Q: What does r²SCAN give for monoclinic Na3Zn2AuO6 [No. 12]?
A: The energy above hull is 0.0 meV/atom, the cohesive energy is 3.51 eV/atom, the density is 6.19 g/cm³ and the formation energy with spin-orbit coupling is -1.306 eV/atom.

Task: estimate the r²SCAN result for La3AgIn12 [P4/mmm].
Answer: elastic constant (C11) 77.8 GPa, elastic constant (C12) 43.4 GPa, elastic constant (C13) 42.4 GPa, elastic constant (C33) 70.3 GPa, elastic constant (C44) 29.8 GPa and elastic constant (C66) 28.0 GPa

Q: What does HSE give for rhombohedral Na4NiIn3O8 [No. 166]?
A: The computed gap of one spin is 4.05 eV.

Q: What does r²SCAN give for tetragonal In15GaSn4 [No. 123]?
A: The interband ε2 (3 eV) is 5.5 and the interband ε2 (5 eV) is 1.1.

Q: What does r²SCAN give for cubic La12Rh6Sn [No. 204]?
A: The computed band gap with spin-orbit coupling is 0.00 eV.

Task: estimate the r²SCAN result for cubic Y6Al2CO [No. 225].
Answer: interband ε2 (0.5 eV) 0.06, interband ε2 (0.75 eV) 0.50, interband ε2 (1 eV) 3.1, interband ε2 (1.25 eV) 20, interband ε2 (1.5 eV) 18 and interband ε2 (2 eV) 26

Q: What does r²SCAN give for orthorhombic Pd8In2P [No. 71]?
A: The resistivity times mean free path along worst axis is 19.7 ×10⁻¹⁶ Ω m².

Q: What does r2SCAN+U give for monoclinic CsFe2P5O16 [No. 7]?
A: The field gradient Vzz (Cs) is 4.80 ×10²¹ V/m², the field gradient's asymmetry (Cs) is 0.52, the quadrupole coupling size (Cs) is 0.399 MHz and the highest NQR line (Cs) is 0.083 MHz.

Task: estimate the HSE result for trigonal Ru2OF5 [No. 152].
Answer: computed least direct gap 1.76 eV

Q: What does r²SCAN give for trigonal CeCuSbH [No. 156]?
A: The formation energy is -0.82 eV per atom.

Q: What does r²SCAN give for TiMnGe [P-62m]?
A: The interband ε2 (0.5 eV) is 38, the interband ε2 (0.75 eV) is 32, the interband ε2 (1 eV) is 29, the interband ε2 (1.25 eV) is 26, the interband ε2 (1.5 eV) is 23 and the interband ε2 (2 eV) is 25.

Q: What does HSE give for PrC6N9 [Cmcm] (remark: 4f levels left out)?
A: The computed least direct gap is 4.87 eV.